When Ti3Cr2N5 (R-3m) is calculated with r²SCAN (remark: not the ground state), the DOS near E$_{F}$ (about ±0.4 eV) is 0.285 states/eV per atom, the spin polarization P close to the Fermi level is -17.64 % and the maximum local spin moment is 2.304 μB.
We ran PBE+D3(BJ) on tin replacing hafnium (SnHf) (site 2 of 2) in ZrHf$_{2}$Se$_{3}$Te$_{3}$ (P3m1, #156) (site fraction 1/8) and found that its DOS near E$_{F}$ (about ±0.4 eV) is 0.238 states/eV per atom.
We ran r²SCAN on the neutral silicon vacancy (VSi) (next to 1 Mo, 5 Si and 4 W) in MoW$_{2}$GeSi$_{5}$ (Cm, #8) (27-atom simulation cell) and found that its DOS near E$_{F}$ (about ±0.4 eV) is 0.350 states/eV per atom.
We ran r²SCAN on indium replacing platinum (InPt) (site 1 of 3) in Pt$_{4}$Y$_{3}$ (R$\bar{3}$, #148) (site fraction 1/16) and found that its DOS near E$_{F}$ (about ±0.4 eV) is 0.476 states/eV per atom.